First-principles data

formula & symmetry & case & theory & result \\
\hline
monoclinic Na$_3$Mn$_2$BiO$_6$ & C2 & +1.5% (001) biaxial strain & PBEsol+DMFT & largest local d moment surviving at long times in the paramagnet 3.918 μ_B; maximum instantaneous local moment of a d shell 3.990 μ_B \\
monoclinic Fe$_2$Co$_5$Ni$_3$ & C2/m & - & PBEsol+DMFT & largest local d moment surviving at long times in the paramagnet 1.935 μ_B; maximum instantaneous local moment of a d shell 2.432 μ_B \\
cubic CuAlC$_4$N$_4$ & P-43m & - & PBEsol+DMFT & largest local d moment surviving at long times in the paramagnet 0.000 μ_B; maximum instantaneous local moment of a d shell 0.328 μ_B \\
trigonal CuAlF$_6$ & P-3 & -1.6% (0001) biaxial strain & PBEsol+DMFT & largest local d moment surviving at long times in the paramagnet 1.804 μ_B; maximum instantaneous local moment of a d shell 1.850 μ_B \\
VSn2S3Te2Se & Cm & - & PBEsol+DMFT & largest local d moment surviving at long times in the paramagnet 1.316 μ_B; maximum instantaneous local moment of a d shell 2.109 μ_B; quasiparticle mass enhancement 2.257 \\
SrRhPdO6 & P312 & - & PBEsol+DMFT & largest local d moment surviving at long times in the paramagnet 1.851 μ_B; maximum instantaneous local moment of a d shell 2.285 μ_B \\
trigonal Y$_3$TiAl$_2$O$_9$ & P-3m1 & keeping the La$_3$TiAl$_2$O$_9$ lattice & PBEsol+DMFT & largest local d moment surviving at long times in the paramagnet 0.899 μ_B; maximum instantaneous local moment of a d shell 1.369 μ_B \\
tetragonal MgTiZn & P4/nmm & - & PBEsol+DMFT & largest local d moment surviving at long times in the paramagnet 0.218 μ_B; maximum instantaneous local moment of a d shell 1.722 μ_B; quasiparticle mass enhancement 1.194 \\
zinc-blende niobium nitride & - & under 1.5 GPa pressure & PBEsol+DMFT & largest local d moment surviving at long times in the paramagnet 0.144 μ_B; maximum instantaneous local moment of a d shell 1.642 μ_B; quasiparticle mass enhancement 1.144 \\
rhombohedral ordered Hf$_{0.75}$Ti$_{0.25}$Fe$_2$ & R3m & - & PBEsol+DMFT & largest local d moment surviving at long times in the paramagnet 0.730 μ_B; maximum instantaneous local moment of a d shell 1.932 μ_B; quasiparticle mass enhancement 1.875 \\
tetragonal FePt$_2$Ga & I4/mmm & - & PBEsol+DMFT & largest local d moment surviving at long times in the paramagnet 2.689 μ_B; maximum instantaneous local moment of a d shell 2.847 μ_B \\
monoclinic TiMnAu$_6$ & C2/m & - & PBEsol+DMFT & largest local d moment surviving at long times in the paramagnet 3.916 μ_B; maximum instantaneous local moment of a d shell 3.990 μ_B \\
hexagonal HfFeSb & P6$_3$mc & - & PBEsol+DMFT & largest local d moment surviving at long times in the paramagnet 0.768 μ_B; maximum instantaneous local moment of a d shell 1.823 μ_B; quasiparticle mass enhancement 1.809 \\
tetragonal Fe$_5$B$_2$Si & I4/mcm & ε_[100] = +0.8%, uniaxial & PBEsol+DMFT & largest local d moment surviving at long times in the paramagnet 1.171 μ_B; maximum instantaneous local moment of a d shell 2.040 μ_B; quasiparticle mass enhancement 2.600 \\
tetragonal Pd$_5$ZnBi & P4/mmm & - & PBEsol+DMFT & largest local d moment surviving at long times in the paramagnet 0.010 μ_B; maximum instantaneous local moment of a d shell 0.606 μ_B; quasiparticle mass enhancement 1.024 \\
Fe6Cu3PdNi2 & P4/mmm & -2.25% biaxial strain in the (001) plane & PBEsol+DMFT & largest local d moment surviving at long times in the paramagnet 2.273 μ_B; maximum instantaneous local moment of a d shell 2.596 μ_B \\
rhombohedral Co$_4$Ga$_3$Ge & R-3m & keeping the Co$_4$Ga$_3$Sn lattice & PBEsol+DMFT & largest local d moment surviving at long times in the paramagnet 0.376 μ_B; maximum instantaneous local moment of a d shell 1.409 μ_B; quasiparticle mass enhancement 1.704 \\
MoW3NiSi7 & Pmm2 & - & PBEsol+DMFT & largest local d moment surviving at long times in the paramagnet 0.095 μ_B; maximum instantaneous local moment of a d shell 1.740 μ_B; quasiparticle mass enhancement 1.030 \\
orthorhombic TiCo$_6$Si$_5$ & Cmmm & - & PBEsol+DMFT & largest local d moment surviving at long times in the paramagnet 0.225 μ_B; maximum instantaneous local moment of a d shell 1.583 μ_B; quasiparticle mass enhancement 1.398 \\
tetragonal Sr$_3$TiFe$_2$O$_9$ & P4/mmm & - & PBEsol+DMFT & largest local d moment surviving at long times in the paramagnet 3.742 μ_B; maximum instantaneous local moment of a d shell 3.904 μ_B \\
rhombohedral Li$_3$PtPd$_8$ & R-3m & - & PBEsol+DMFT & largest local d moment surviving at long times in the paramagnet 0.040 μ_B; maximum instantaneous local moment of a d shell 0.704 μ_B; quasiparticle mass enhancement 1.080 \\
orthorhombic strontium molybdate(IV) & - & -0.8% (001) biaxial strain & PBEsol+DMFT & largest local d moment surviving at long times in the paramagnet 0.485 μ_B; maximum instantaneous local moment of a d shell 1.763 μ_B; quasiparticle mass enhancement 1.511 \\
orthorhombic Rb$_4$ZrTiAs$_4$ & I222 & - & PBEsol+DMFT & largest local d moment surviving at long times in the paramagnet 0.000 μ_B; maximum instantaneous local moment of a d shell 1.536 μ_B \\
orthorhombic Ba$_2$CuO$_3$ & Immm & +3.6% (001) biaxial strain & PBEsol+DMFT & largest local d moment surviving at long times in the paramagnet 0.039 μ_B; maximum instantaneous local moment of a d shell 0.664 μ_B; quasiparticle mass enhancement 1.133 \\